DFT results

formula	space group	expt.	functional	remark	computed E_g [eV]
Sr4GeN4	P21/c	-	r2SCAN	-	1.22
Mg16Sn16BiAs16P15	C2	-	HSEsol	-	1.51
SrCaCdP2	Cmc21	-	HSE06	-	1.80
KMgSb	P4/nmm	-	DD-r2SCANH with spin-orbit coupling	-	2.18
Ba2Zn(PO4)2	C2/m	-	HSE06	-	5.43
TlSbTe2	R-3m	-	HSE06	-	0.32
Pr3Pd6Sb5	Pmmn	-	r2SCAN	4f levels left out	0.00
RuSi15N32	R-3	-	HSE06	-	1.80
Ag3AsSe4	Pmn21	-	r2SCAN	-	0.33
MgZr2Ga2	P4/mbm	-	r2SCAN	-	0.00
Co23Rh24AuAs24	Pm	-	r2SCAN	-	0.00
ScZrGe4	Amm2	-	r2SCAN	-	0.00
SnGeTe3	P21/c	-	HSE06	-	0.86
In2O3	Pnma	In2O3 (cubic, Ia-3): band gap 2.8 eV (direct)	r2SCAN+rVV10	-	0.91
AlCr4Se8	F-43m	-	HSE06	-	0.00
Ba7ScW8O32	P1	-	B3LYP	-	1.69